{"compound": "BaIrP(010) slab", "space_group": "Cmce, #64", "system": "7.7 Å thick film", "method": "r²SCAN", "DOS near E_F (about ±0.2 eV) [states/eV per atom]": 0.474}
{"compound": "Pt2Al", "system": "thin (100)-oriented layer, approximately 11 Å thick, with Ir on the outermost Pt sites", "method": "GGA-PBEsol", "DOS near E_F (about ±0.2 eV) [states/eV per atom]": 0.547}
{"compound": "MgScNi(110) slab", "space_group": "P4/mmm, #123", "system": "4.5 Å thick film", "method": "r²SCAN", "DOS near E_F (about ±0.2 eV) [states/eV per atom]": 0.748}
{"compound": "barium disilicide(10-11) slab", "space_group": "P6/mmm, #191", "system": "17.3 Å thick film", "method": "r2SCAN+SOC", "DOS near E_F (about ±0.2 eV) [states/eV per atom]": 0.338}
{"compound": "SrPdAuAs2", "space_group": "P4/nmm", "system": "(100) surface, 6.7 Å film", "method": "GGA-PBEsol", "DOS near E_F (about ±0.2 eV) [states/eV per atom]": 0.629}
{"compound": "V3Ni2", "space_group": "I4/mmm", "method": "SCAN+rVV10", "DOS near E_F (about ±0.2 eV) [states/eV per atom]": 0.874}
{"compound": "BaCu2Al", "space_group": "R-3m", "system": "(10-10) surface, 7.4 Å film", "method": "r²SCAN", "remark": "doubtful", "DOS near E_F (about ±0.2 eV) [states/eV per atom]": 0.526}
{"compound": "Au2SnBi", "space_group": "P-6m2", "system": "(11-20) surface, 8.9 Å film", "method": "BLYP", "DOS near E_F (about ±0.2 eV) [states/eV per atom]": 0.471}
{"compound": "TiTaMoRh(110) slab", "space_group": "F-43m, #216", "system": "8.8 Å thick film", "method": "MGGAC", "DOS near E_F (about ±0.2 eV) [states/eV per atom]": 0.629}
{"compound": "SrZn2Ge2(100) slab", "space_group": "P4/nmm, #129", "system": "4.3 Å thick film", "method": "rev-vdW-DF2", "remark": "doubtful", "DOS near E_F (about ±0.2 eV) [states/eV per atom]": 0.556}
{"compound": "ordered Ti2CS0.5Se0.5(11-20) slab", "space_group": "P-6m2, #187", "system": "4.8 Å thick film", "method": "r²SCAN", "remark": "doubtful", "DOS near E_F (about ±0.2 eV) [states/eV per atom]": 0.384}
{"compound": "CoPtCu", "space_group": "I4mm, #107", "method": "r²SCAN", "DOS near E_F (about ±0.2 eV) [states/eV per atom]": 0.578, "average Fermi velocity [10⁵ m/s]": 4.485, "spin polarisation near the Fermi level [%]": -47.50, "maximum local spin moment [μ_B]": 2.042}